{"compound": "Pt4CoNiCu8", "space_group": "P2/m", "method": "PET-OMat-S (machine-learned potential)", "shear modulus (Hill average) [GPa]": 71.24, "Young's modulus (Hill average) [GPa]": 188.3, "highest zone-centre vibration of the computed cell [cm⁻¹]": 264.4, "energy of mixing from Pt2NiCu4 and Pt2CoCu4 in the R-3m structure [meV/atom]": 3.620, "Poisson's ratio (Hill average)": 0.322, "longitudinal speed of sound in a polycrystal [km/s]": 4.598}
{"compound": "Sr2Ga2TaNbO10", "space_group": "P-1", "method": "SevenNet-0 (machine-learned potential)", "shear modulus (Hill average) [GPa]": 49.51, "Young's modulus (Hill average) [GPa]": 128.0, "highest zone-centre vibration of the computed cell [cm⁻¹]": 838.6, "energy of mixing from SrGaTaO5 and SrGaNbO5 in the C2/c structure [meV/atom]": 0.184, "Poisson's ratio (Hill average)": 0.293, "longitudinal speed of sound in a polycrystal [km/s]": 5.552}
{"compound": "Al5RhIr4", "space_group": "P4/mmm, No. 123", "method": "PET-OMat-S (machine-learned potential)", "shear modulus (Hill average) [GPa]": 102.3, "Young's modulus (Hill average) [GPa]": 265.8, "elastic constant C11 [GPa]": 326.6, "elastic constant C12 [GPa]": 166.3, "elastic constant C13 [GPa]": 169.0, "elastic constant C33 [GPa]": 318.3}
{"compound": "AgMo6", "space_group": "Fmmm, No. 69", "method": "EAM (force field)", "shear modulus (Hill average) [GPa]": 95.44, "Young's modulus (Hill average) [GPa]": 249.2, "Poisson's ratio (Hill average)": 0.305, "longitudinal speed of sound in a polycrystal [km/s]": 5.793, "transverse speed of sound in a polycrystal [km/s]": 3.067, "elastic Debye temperature [K]": 405.2}
{"compound": "ordered Sr2Mg0.5Zn0.5Sb2", "space_group": "Cm, No. 8", "method": "PET-MAD-S 1.6+D3(BJ) (machine-learned potential)", "shear modulus (Hill average) [GPa]": 22.25, "Young's modulus (Hill average) [GPa]": 54.97, "highest zone-centre vibration of the computed cell [cm⁻¹]": 270.8, "energy of mixing from Sr2MgSb2 and Sr2ZnSb2 in the Cmc21 structure [meV/atom]": 2.883, "Poisson's ratio (Hill average)": 0.235, "longitudinal speed of sound in a polycrystal [km/s]": 3.670}
{"compound": "Ni2Ge3O8", "space_group": "C2/m", "method": "MACE-MPA-0 (machine-learned potential)", "shear modulus (Hill average) [GPa]": 62.11, "Young's modulus (Hill average) [GPa]": 161.9, "Poisson's ratio (Hill average)": 0.303, "longitudinal speed of sound in a polycrystal [km/s]": 6.296, "transverse speed of sound in a polycrystal [km/s]": 3.345, "elastic Debye temperature [K]": 505.6}
{"compound": "AlNi2Hf2Sb", "space_group": "I-42d, No. 122", "method": "GGA-PBEsol", "shear modulus (Hill average) [GPa]": 84.49, "Young's modulus (Hill average) [GPa]": 211.2, "elastic constant C11 [GPa]": 265.0, "elastic constant C12 [GPa]": 80.72, "elastic constant C13 [GPa]": 78.83}
{"compound": "Ag2AuGaF6", "space_group": "C2/m", "method": "GGA-PBEsol", "shear modulus (Hill average) [GPa]": 18.65, "Young's modulus (Hill average) [GPa]": 50.35, "Poisson's ratio (Hill average)": 0.350, "longitudinal speed of sound in a polycrystal [km/s]": 3.370, "transverse speed of sound in a polycrystal [km/s]": 1.620}
{"compound": "ordered Sn0.125Si0.875C", "space_group": "Fmm2, No. 42", "method": "GFN1-xTB (tight binding)", "shear modulus (Hill average) [GPa]": 126.9, "Young's modulus (Hill average) [GPa]": 313.3, "Poisson's ratio (Hill average)": 0.235, "Vickers hardness (empirical estimate) [GPa]": 19.16}
{"compound": "Co3Ag2", "space_group": "P3m1", "method": "PET-OMat-S (machine-learned potential)", "shear modulus (Hill average) [GPa]": 41.61, "Young's modulus (Hill average) [GPa]": 113.1, "elastic constant C11 [GPa]": 219.9, "elastic constant C12 [GPa]": 123.3, "elastic constant C13 [GPa]": 80.10, "elastic constant C33 [GPa]": 205.8}
{"compound": "BiAg16Ca4Sb3", "space_group": "P-43m, No. 215", "method": "PET-MAD-S 1.6 (machine-learned potential)", "shear modulus (Hill average) [GPa]": 17.77, "Young's modulus (Hill average) [GPa]": 48.93, "highest zone-centre vibration of the computed cell [cm⁻¹]": 211.8, "energy of mixing from CaAg4Bi and CaAg4Sb in the F-43m structure [meV/atom]": -0.357, "Poisson's ratio (Hill average)": 0.377, "longitudinal speed of sound in a polycrystal [km/s]": 3.323}
{"compound": "Tl2MgSiTe2Se2", "space_group": "C2, No. 5", "method": "HSE", "shear modulus (Hill average) [GPa]": 10.01, "Young's modulus (Hill average) [GPa]": 24.84, "energy of mixing from MgTl2SiTe4 and MgTl2SiSe4 in the I-42m structure [meV/atom]": 3.976, "Poisson's ratio (Hill average)": 0.240, "longitudinal speed of sound in a polycrystal [km/s]": 2.217, "transverse speed of sound in a polycrystal [km/s]": 1.296}
{"compound": "ScPO3", "space_group": "R3m", "method": "HSE", "shear modulus (Hill average) [GPa]": 27.38, "Young's modulus (Hill average) [GPa]": 75.04, "elastic constant C11 [GPa]": 191.0, "elastic constant C12 [GPa]": 122.5, "elastic constant C13 [GPa]": 67.58, "elastic constant C33 [GPa]": 86.59}
{"compound": "ordered PbSnSe0.5Te0.25S1.25", "space_group": "Immm, No. 71", "method": "GGA-PBEsol", "shear modulus (Hill average) [GPa]": 30.52, "Young's modulus (Hill average) [GPa]": 77.67, "highest zone-centre vibration of the computed cell [cm⁻¹]": 223.0, "Poisson's ratio (Hill average)": 0.272, "longitudinal speed of sound in a polycrystal [km/s]": 3.762, "transverse speed of sound in a polycrystal [km/s]": 2.104}
{"compound": "Sc2Pd8Zn2InGa3", "space_group": "Immm", "method": "MACE-MPA-0 (machine-learned potential)", "remark": "doubtful: it relaxed to a cell whose proportions differ from the given one's by over 8%", "shear modulus (Hill average) [GPa]": 30.44, "Young's modulus (Hill average) [GPa]": 84.06, "highest zone-centre vibration of the computed cell [cm⁻¹]": 231.8, "energy of mixing from ScPd4ZnGa2 and ScPd4ZnIn2 in the Immm structure [meV/atom]": 2.990, "Poisson's ratio (Hill average)": 0.381, "longitudinal speed of sound in a polycrystal [km/s]": 4.163}
{"compound": "MgSc2Ge2", "space_group": "P4/mbm", "method": "PET-OMat-S (machine-learned potential)", "shear modulus (Hill average) [GPa]": 54.22, "Young's modulus (Hill average) [GPa]": 133.5, "elastic constant C11 [GPa]": 140.2, "elastic constant C12 [GPa]": 44.52, "elastic constant C13 [GPa]": 63.58, "elastic constant C33 [GPa]": 121.5}
{"compound": "ordered CdS0.2Se0.6Te0.2", "space_group": "R3m, No. 160", "method": "PET-MAD-S 1.6 (machine-learned potential)", "shear modulus (Hill average) [GPa]": 15.38, "Young's modulus (Hill average) [GPa]": 41.59, "elastic constant C11 [GPa]": 71.40, "elastic constant C12 [GPa]": 35.94, "elastic constant C13 [GPa]": 32.45, "elastic constant C33 [GPa]": 77.47}
{"compound": "Al4Cu2Co", "space_group": "R-3m, No. 166", "method": "SevenNet-0 (machine-learned potential)", "shear modulus (Hill average) [GPa]": 37.17, "Young's modulus (Hill average) [GPa]": 101.1, "elastic constant C11 [GPa]": 151.8, "elastic constant C12 [GPa]": 91.74, "elastic constant C13 [GPa]": 95.76, "elastic constant C33 [GPa]": 232.7}
{"compound": "GaSc6N7", "space_group": "I4/mmm, No. 139", "method": "PET-OMat-S (machine-learned potential)", "shear modulus (Hill average) [GPa]": 142.4, "Young's modulus (Hill average) [GPa]": 343.4, "elastic constant C11 [GPa]": 395.4, "elastic constant C12 [GPa]": 66.70, "elastic constant C13 [GPa]": 118.1, "elastic constant C33 [GPa]": 356.3}
{"compound": "ordered Mg0.2Zn0.8Se0.2Te0.1S0.7", "space_group": "Pm, No. 6", "method": "SevenNet-l3i5 (machine-learned potential)", "shear modulus (Hill average) [GPa]": 22.22, "Young's modulus (Hill average) [GPa]": 59.38, "highest zone-centre vibration of the computed cell [cm⁻¹]": 358.0, "energy of mixing from MgZn4SeTe4 and MgZn4SeS4 in the R3m structure [meV/atom]": 13.36, "Poisson's ratio (Hill average)": 0.336, "longitudinal speed of sound in a polycrystal [km/s]": 4.737}
{"compound": "MgRh2Si", "space_group": "Cmcm", "method": "PET-OMat-S (machine-learned potential)", "shear modulus (Hill average) [GPa]": 61.95, "Young's modulus (Hill average) [GPa]": 161.3, "Poisson's ratio (Hill average)": 0.302, "longitudinal speed of sound in a polycrystal [km/s]": 5.441, "transverse speed of sound in a polycrystal [km/s]": 2.900, "elastic Debye temperature [K]": 395.1}
{"compound": "InAlSc4N6", "space_group": "Cmmm, No. 65", "method": "HSE", "shear modulus (Hill average) [GPa]": 155.5, "Young's modulus (Hill average) [GPa]": 375.9, "Poisson's ratio (Hill average)": 0.209, "longitudinal speed of sound in a polycrystal [km/s]": 9.133, "transverse speed of sound in a polycrystal [km/s]": 5.540, "elastic Debye temperature [K]": 817.5}
{"compound": "Pt4Co2Cu2Fe", "space_group": "Cm, No. 8", "method": "EAM (force field)", "shear modulus (Hill average) [GPa]": 53.08, "Young's modulus (Hill average) [GPa]": 146.4, "highest zone-centre vibration of the computed cell [cm⁻¹]": 243.8, "energy of mixing from Fe3Co2Pt4 and Cu3Co2Pt4 in the C2/m structure [meV/atom]": 3.970, "Poisson's ratio (Hill average)": 0.379, "longitudinal speed of sound in a polycrystal [km/s]": 4.150}
{"compound": "CrGeO4", "space_group": "I41md, No. 109", "method": "PET-OMat-S (machine-learned potential)", "shear modulus (Hill average) [GPa]": 101.8, "Young's modulus (Hill average) [GPa]": 262.1, "elastic constant C11 [GPa]": 429.0, "elastic constant C12 [GPa]": 16.41, "elastic constant C13 [GPa]": 135.7, "elastic constant C33 [GPa]": 434.6}